First-principles data

MgFe₂Mo₂O₈Cl₂ (C2/m) was studied in r2SCAN+U, where its magnetic moment per atom equals 0.00 μB/atom.

Within r2SCAN, PrCu2In (Fm-3m) is found to have a formation energy from the elements of -0.31 eV per atom.

Within r2SCAN, FeRh₆B₃ (Cm) is found to have a compression modulus of 245 GPa.

Y₄HgTe₃ (Cmmm) was studied in r2SCAN+rVV10, from the optical spectrum, where its ωp,intra equals 2.56 eV.